DFT results

| formula | system | theory | remark | result |
|---|---|---|---|---|
| SiCl2 on an a-SiO2 surface with an OH density of 4.1 nm⁻² | coverage 0.69 per nm², intact | r2SCAN+rVV10 | one small patch, and a learned potential made the glass; the surface is metastable, as it has a lower form; at best metastable, as a reacted form is lower in r2SCAN+rVV10 | net Bader charge on the adsorbate 0.06 e; vacuum level shift on adsorption 0.51 eV |
| dissociation of CrCl4 into CrCl3 and Cl in the gas phase | - | r2SCAN-D4//ωB97X-D3(BJ) | not checked against measurements | bond dissociation energy at 0 K 2.98 eV |
| slab model of the antipolar orthorhombic Pbca Hf0.5Zr0.5O2 (100) surface (free-standing, 6 cation layers) | indexed on a 10.0 × 5.2 × 5.1 Å cell, Hf and Zr in alternate planes, with 4 H2O taken up on each face per 27 Å² cell | LDA on r2SCAN+rVV10 geometries | not checked against measurements; some molecules are loosely bound and turn easily; sensitive to the arrangement of H | magnitude of the difference between its faces' vacuum levels 0.01 eV |
| Mo(110) (clean surface) | Al atom (bonded to 3 C, and to 3 Mo of the surface) of intact adsorbed AlEt3, coverage 0.89 per nm² | RPBE ΔSCF on r2SCAN+rVV10 geometries | not checked against measurements; at best metastable, as a reacted form is lower | core-level Al 2p3/2 binding-energy shift (relative to Al bonded to 3 C in gaseous AlEt3, after adding the adsorbate-free surface's work function) -2.36 eV |
| layered hexagonal (held flat) AlN with Lu on 16.7% of the cation sites | clamped to the wurtzite phase's (0001) plane at +1% biaxial strain, one quasi-random Al40Lu8N48 cell | HSE06 on r2SCAN+rVV10 geometries | not checked against measurements | highest filled level relative to the wurtzite film's (aligned at the anions) 1.41 eV; lowest empty level relative to the wurtzite film's (aligned at the anions) -0.03 eV |
| amorphous In-Ga-Zn oxide (In:Ga:Zn = 4:1:1) | In atom (bonded to 6 O at 2.10 to 2.53 Å), defect-free, quenched sample 4 | r2SCAN with semicore states | such values missed their lab check, which had only other elements; a learned potential made the glass | quadrupole coupling C_Q of ¹¹⁵In -118 MHz |
| amorphous Si3N4 surface with 4.3 NH2 nm⁻² and 4.3 NH nm⁻² | dicarbonyl(cyclopentadienyl)(ethyl)ruthenium adsorbed on a full inhibitor layer of acetylacetone (enol) (bound by Hacac + NH2* → C5H7O2* + NH3; 3.4 per nm²), less one molecule per cell,, 1.16 nm² cell, gas at 10 Pa | transition-state theory on optB88-vdW//r2SCAN+rVV10 | not checked against measurements; one patch of a glass that a learned potential made; the slab has a lower form; with estimated vibrations | log10 of the equilibrium fractional coverage by the intact molecule, ignoring reactions (250 °C) -3.9 |
| melt-quenched amorphous InGaZnO4 (quench rate 270 K/ps) | Ga atom (bonded to 4 O; 3.85 Å from the defect) at interstitial H (charge +1; as a hydroxyl; nearest metals Zn at 2.3 Å, In at 2.5 Å, Zn at 2.8 Å, In at 2.9 Å and Zn at 3.1 Å) | r2SCAN | such values missed their lab check; a learned potential made the glass | quadrupole coupling C_Q of ⁷¹Ga 12.7 MHz; field-gradient asymmetry η 0.81 |
| baddeleyite-type HfO2 | Mn_Hf, in its lowest form at each charge | DD-r2SCAN | the supercell may bias an open shell's anisotropy; not checked against measurements | lowest principal value of the elastic dipole (positive if it expands the crystal) (charge 0) -17.6 eV; middle principal value of the elastic dipole (positive if it expands the crystal) (charge 0) -6.7 eV; highest principal value of the elastic dipole (positive if it expands the crystal) (charge 0) -1.2 eV |
| adsorbate-free Si(100) with buckled Si-Si dimers in a p(2×2) arrangement | Si atom (in CH3Cl2Si; bonded to C and 2 Cl, and to Si of the surface) of reacted SiMeCl3 (split into CH3Cl2Si (on Si) and Cl (on Si)), coverage 0.85 per nm² | PBEsol ΔSCF on r2SCAN+rVV10 geometries | not checked against measurements; other products may be lower | core-level Si 2p3/2 binding-energy shift (relative to Si bonded to C and 3 Cl in gaseous SiMeCl3) -2.50 eV |
| a-Al2O3 slab with 7.2 surface OH per nm² | reaction C2H3O2* + H* → AcOH at a full inhibitor layer of acetic acid (bound by AcOH + OH* → C2H3O2* + H2O; 5.4 per nm²), 1.11 nm² cell | transition-state theory on optB88-vdW//r2SCAN+rVV10 | r2SCAN+rVV10 missed its lab check on layers' densities and losses; an unconfirmed saddle; one patch of a glass that a learned potential made; other bonds change too; the loss may only thin the layer; the slab has a lower form; with estimated vibrations | log10 of the net rate per site in s⁻¹, ignoring competing reactions (150 °C) -6.6; log10 of the net rate per site in s⁻¹, ignoring competing reactions (250 °C) -2.8; log10 of the net rate per site in s⁻¹, ignoring competing reactions (350 °C) -0.2; log10 of the net rate per site in s⁻¹, ignoring competing reactions (450 °C) 1.7 |
| the reaction Ru(dmpd)2* → Ru(CH3C(CH)CHC(CH2)CH3)(dmpd)* + H* on Ru(0001) precovered with 10.1 H per nm² | 1.59 nm² cell, dmpd: 2,4-dimethylpentadienyl | RPBE//rev-vdW-DF2 | the barrier may be too high, as the path starts above the reactants' lowest state; the search may have missed a lower arrangement of the layer; only an estimate, as no saddle converged; the reactant is unbound in this method, so this means little | activation barrier from the adsorbed reactant 1.17 eV |